[B3LYP-D4/C-PCM] second transition state in the aqueous oxidation of the Ge-H bond of Ge(GeH3)(OH)2-H (a cluster model of germanium) by H2O2, 3 further explicit waters, etchant at 1 mol/L, multistep oxidation; at this point: H-O forms, Ge-H breaks and O-O breaks: Ge–H distance to the leaving group = 1.613 angstrom, imaginary frequency magnitude = 709 cm^-1
[hybrid DFT (HSE06)] an adatom of Pd on free-standing monolayer 1T-ZrS2 (remark: such sites, shapes and spins missed their lab check): vertical height of Pd above the outermost atomic layer of the monolayer, charge state +1 = 0.79 angstrom, Bader partial charge on the Pd atom, cell charge +1 = 0.26 e, total spin magnetization for charge state 0 = 0.0 μB, nearest-neighbour Pd–S distance in charge state 0 = 2.36 angstrom, vertical height of Pd above the outermost atomic layer of the monolayer, charge state 0 = 0.67 angstrom, Bader partial charge on the Pd atom, cell charge 0 = -0.01 e
[hybrid DFT (HSE06)] CaF2 [Fm-3m], As on F's site: As dopant offset from the lattice site at q = +4 = 2.09 angstrom
[HSE06 on r2SCAN geometries] an extra Ir atom in hydrogenated amorphous silicon, with 10% H, charge -1, Fermi level at mid-gap, mean over cells' lowest sites (remark: not checked against measurements; a learned potential made the glass; the glass settled further in some cells): E_sol vs. isolated Ir atom = -7.65 eV
[r2SCAN+rVV10//rev-vdW-DF2] surface step Rh(CH2CHCH2)* + O* → Rh* + CH2CH(CH2)O* on the Rh(100) surface (remark: this method puts whole depositions too far uphill): reaction energy for separately adsorbed reactants and products = 0.60 eV
[DFT (r2SCAN)] Si on Ga's site with added H near the interface of Al2O3 on Al0.25Ga0.75N(0001), 3.4 Å deep in Al0.25Ga0.75N, interface 1, Ga-face (0001) Al0.25Ga0.75N/Al2O3 (remark: one site in one model; not checked against measurements): energy gained by moving H from an interstitial site 5.0 Å into Al0.25Ga0.75N to the bound site, EF at the conduction-band edge of Al0.25Ga0.75N = 0.49 eV
[r2SCAN on HSE06 geometries] HfSiO4 [I41/amd], Al on Si's site next to interstitial H, charge -1, spin 1/2, about C1 symmetry, nucleus: H with 4 O at 1.90 to 2.13 Å, 1 Al at 1.93 Å and 1 Si at 1.95 Å, part of the defect and with the most spin (remark: this charge is never the stable one): A_iso(¹H) = 1236 MHz, ¹H anisotropic hyperfine constant b (A∥ = a + 2b) = -6.48 MHz, Voronoi spin population of the atom = 0.590 electrons
[r2SCAN on r2SCAN+rVV10 geometries] clean MgO(100) surface, N atom (bonded to C and W) of intact adsorbed W(NtBu)2(NMe2)2, surface coverage 0.57 nm⁻²: ground-state Bader charge of N = -1.19 e
[HSE06 on r2SCAN geometries] non-crystalline In-Zn oxide of metal composition In:Zn = 2:1, O atom (bonded to 3 In and 1 Zn; to 4 In without the defect; 2.74 Å from the defect) at an O vacancy holding one H (charge -1; as H on metal; the missing O was bonded to 2 In and 1 Zn; nearest metals In at 1.4 Å, In at 2.0 Å, Zn at 3.1 Å, Zn at 3.2 Å and In at 3.7 Å) (remark: such values missed their lab check; a learned potential made the glass; metals trap two of the electrons, and in HSE06 such forms are almost never as stable as charge +1; includes a lasting rearrangement of the glass; the sign means little, as η is near 1): electric quadrupole coupling constant C_Q of the O-17 nucleus = -1.74 MHz
[rev-vdW-DF2] single-layer PtSe2 stacked on polar single-layer Ga2S3 with the α-In2Se3 structure, commensurate 1×1 on 1×1 cell with the polar layer strained, on reversal of that layer's dipole to point toward PtSe2 instead of away (remark: not checked against measurements; sensitive to the choice of valence shells): energy change per unit area = 2.43 meV/Å^2
[LAK on r2SCAN geometries] amorphous InGaZnO4 quenched at 270 K/ps, In atom (neighbours O at 2.08, 2.16 and 2.25 Å; nearest metal Ga at 3.14 Å; 3.79 Å from the defect) with the most spin in its sphere at an O vacancy holding one H (charge 0; as H on metal; the missing O was bonded to 2 In, 1 Ga and 1 Zn; nearest metals Ga at 1.8 Å, Zn at 2.0 Å, In at 2.3 Å, In at 3.6 Å and In at 3.7 Å) (remark: not checked against measurements; a learned potential made the glass; the isotropic part lacks core polarization; this form is never the stable one in HSE06): ¹¹⁵In hyperfine tensor average (Axx + Ayy + Azz)/3 = 6389 MHz, ¹¹⁵In hyperfine coupling tensor principal component (smallest in magnitude) = 6316 MHz, second-strongest principal hyperfine coupling to the indium-115 nucleus = 6321 MHz, ¹¹⁵In HFCC (largest-magnitude principal component) = 6530 MHz
[harmonic transition-state theory on RPBE//rev-vdW-DF2] the reaction H2* → 2 H* on Ir(211) precovered with 2.2 (MeCp) per nm², 1.82 nm² cell (remark: the barrier may be too high, as the path starts above the reactants' lowest state; the saddle is mainly another motion than the bond's breaking): log10 kb (s⁻¹ per site, unit coverages) at 300 °C = 0.5, base-10 logarithm of the reaction probability per incident gas molecule at 300 °C, if not blocked by the layer = -9.0